DFT results

When V5Mo6Al (No. 65) is calculated with r2SCAN, the resistivity times mean free path along worst axis is 16.5 ×10⁻¹⁶ Ω m² and the spin polarisation of current is 3 %.